Computed values

Sb(SiMe3)3 adsorbed on α-cristobalite SiO2(101) with 4.9 single silanols per nm² (molecular adsorbate, areal density 0.61 nm⁻²) was studied in r²SCAN+rVV10 (remark: this method missed its lab check), where its adsorption energy E$_{ads}$ (negative = exothermic) equals -0.91 eV. GaEt3 adsorbed on bare monoclinic HfO2(-111) (molecular adsorbate, areal density 0.76 nm⁻²) was studied in HSE06-D3//r²SCAN+rVV10 (remark: not checked against measurements), where its adsorption energy E$_{ads}$ (negative = exothermic) equals -2.03 eV. Hf(NEtMe)4 adsorbed on Si(100)-(2×1), with one OH and one H on each dimer, and every OH on the same side of the row (molecular adsorbate, areal density 0.42 nm⁻²) was studied in r²SCAN+rVV10 (remark: not checked against measurements; at best metastable, as a reacted form is lower in r2SCAN+rVV10), where its adsorption energy E$_{ads}$ (negative = exothermic) equals -1.06 eV. Within rev-vdW-DF2, SO$_{2}$ on the bare molybdenum (110) surface (molecular adsorbate, areal density 0.89 nm⁻²) (remark: the same calculation in r2SCAN+rVV10 missed its lab check; at best metastable, as a reacted form is lower in r2SCAN+rVV10) is found to have an adsorption energy E$_{ads}$ (negative = exothermic) of -3.29 eV. Sn(NMe2)4 adsorbed on bare RuAl(110) (molecular adsorbate, areal density 1.00 nm⁻²) was studied in rev-vdW-DF2 (remark: the same calculation in r2SCAN+rVV10 missed its lab check; partly dissociated, with a bond stretched by over 18%; at best metastable, as a reacted form is lower in r2SCAN+rVV10), where its adsorption energy E$_{ads}$ (negative = exothermic) equals -2.98 eV. Within RPBE//rev-vdW-DF2, CH4 adsorbed on Si-terminated IrSi(011) (axes b < a < c) (remark: the same calculation in rev-vdW-DF2 missed its lab check) is found to have an E$_{ads}$ (negative if bound) of 0.09 eV. Within optB88-vdW//rev-vdW-DF2, chd adsorbed on Ir(111) precovered with 11.6 F per nm² (1.03 nm² cell, chd: 1,3-cyclohexadiene) (remark: the same calculation in rev-vdW-DF2 missed its lab check on clean surfaces) is found to have an E$_{ads}$ (negative if bound) of -3.01 eV and a coverage-induced change in adsorption energy from the clean surface (positive if weaker) of -0.62 eV. Within rev-vdW-DF2, Si(OEt)4 adsorbed on bare Rh(111) (molecular adsorbate, areal density 1.01 nm⁻²) (remark: the same calculation in r2SCAN+rVV10 missed its lab check) is found to have an adsorption energy E$_{ads}$ (negative = exothermic) of -1.40 eV. Within rev-vdW-DF2//r²SCAN+rVV10, TiBr$_{4}$ adsorbed on the hydroxylated anatase TiO$_{2}$ (001) surface (4.7 terminal OH nm⁻²) (molecular adsorbate, areal density 0.78 nm⁻²) (remark: not checked against measurements; the real surface's reconstruction is left out) is found to have an adsorption energy E$_{ads}$ (negative = exothermic) of -0.56 eV. Within r²SCAN+rVV10, BuOH adsorbed on 4H-SiC(0001), with one OH on each top Si atom (molecular adsorbate, areal density 1.02 nm⁻²) (remark: not checked against measurements; an idealized termination) is found to have an adsorption energy E$_{ads}$ (negative = exothermic) of -0.68 eV. InMe3 adsorbed on amorphous Al2O3 with 7.2 F per nm² (molecular adsorbate, areal density 0.90 nm⁻²) was studied in r²SCAN+rVV10 (remark: not checked against measurements; one small patch, and a learned potential made the glass; the surface is metastable, as it has a lower form; at best metastable, as a reacted form is lower in r2SCAN+rVV10; a bond of the surface opens), where its adsorption energy E$_{ads}$ (negative = exothermic) equals -1.02 eV. acetic acid adsorbed on bare hexagonal La2O3(0001) (molecular adsorbate, areal density 0.83 nm⁻²) was studied in r²SCAN+rVV10 in VASP (remark: at best metastable, as a reacted form is lower in r2SCAN+rVV10), where its adsorption energy E$_{ads}$ (negative = exothermic) equals -1.06 eV. Within r²SCAN+rVV10, SiH3(NMe2) adsorbed on bare TiN(100) (molecular adsorbate, areal density 0.86 nm⁻²) (remark: this method missed its lab check) is found to have an adsorption energy E$_{ads}$ (negative = exothermic) of -1.83 eV. SiH$_{2}$Cl$_{2}$ adsorbate on a clean amorphous InGaZnO$_{4}$ substrate (molecular adsorbate, areal density 0.86 nm⁻²) was studied in RPBE-D3//r²SCAN+rVV10 (remark: not checked against measurements; one small patch, and a learned potential made the glass; at best metastable, as a reacted form is lower in r2SCAN+rVV10), where its adsorption energy E$_{ads}$ (negative = exothermic) equals -0.75 eV. Within r²SCAN+rVV10//rev-vdW-DF2, HN(CH3)2 adsorbed on Cu(111) (remark: the same calculation in rev-vdW-DF2 missed its lab check) is found to have an E$_{ads}$ (negative if bound) of -1.07 eV and an energy of formation from CH$_{4}$(g), NH$_{3}$(g) and H$_{2}$(g) of 1.04 eV. Within r²SCAN+rVV10, HCOOH adsorbed on a bare NiAl(110) slab (molecular adsorbate, areal density 1.08 nm⁻²) (remark: this method missed its lab check) is found to have an adsorption energy E$_{ads}$ (negative = exothermic) of -0.91 eV. adsorbed SiI$_{4}$ on Co/Si-terminated CoSi(100) was studied in rev-vdW-DF2 (remark: this method missed its lab check; an adsorbate has partly split), where its E$_{ads}$ (negative if bound) equals -3.47 eV and its energy of formation from HI(g), SiH$_{4}$(g) and H$_{2}$(g) equals -6.13 eV. NH3 adsorbed on Ru(0001) precovered with 11.8 O per nm² (1.02 nm² cell) was studied in RPBE//rev-vdW-DF2 (remark: the same calculation in rev-vdW-DF2 missed its lab check on clean surfaces), where its E$_{ads}$ (negative if bound) equals -1.07 eV and its coverage-induced change in adsorption energy from the clean surface (positive if weaker) equals -0.42 eV. Within RPBE-D3//r²SCAN+rVV10, O$_{3}$ adsorption on Ge(100)-2×1 with a single Cl on each atom of every dimer (molecular adsorbate, areal density 0.78 nm⁻²) (remark: not checked against measurements; distant slab atoms move, so it may depend on the cell's size; at best metastable, as a reacted form is lower in r2SCAN+rVV10; a bond of the surface opens) is found to have an adsorption energy E$_{ads}$ (negative = exothermic) of -1.03 eV. SiMe3(OH) adsorbed on β-Si3N4(0001) with 6.0 NH2 and 6.0 NH per nm² (coverage 0.67 per nm², intact) was studied in ωB97M-V//r²SCAN+rVV10 (remark: not checked against measurements), where its adsorption energy E$_{ads}$ (negative = exothermic) equals -0.65 eV. Within HSE06-D3//r²SCAN+rVV10, GaEt3 adsorbed on bare monoclinic ZrO2(-111) (molecular adsorbate, areal density 0.75 nm⁻²) (remark: not checked against measurements) is found to have an adsorption energy E$_{ads}$ (negative = exothermic) of -2.00 eV. adsorption system of SiH$_{3}$(NiPr$_{2}$) on hydroxylated Y$_{2}$O$_{3}$(111) (bixbyite), 3.1 bridging OH nm^-2 (molecular adsorbate, areal density 0.52 nm⁻²) was studied in ωB97M-V//r²SCAN+rVV10 (remark: not checked against measurements), where its adsorption energy E$_{ads}$ (negative = exothermic) equals -1.45 eV. MoCl5 adsorbed on bare CoSi2(111), ending in a Si-Co-Si trilayer (coverage 0.91 per nm², intact) was studied in vdW-DF2 (remark: not checked against measurements; at best metastable, as a reacted form is lower in r2SCAN+rVV10), where its adsorption energy E$_{ads}$ (negative = exothermic) equals -1.45 eV.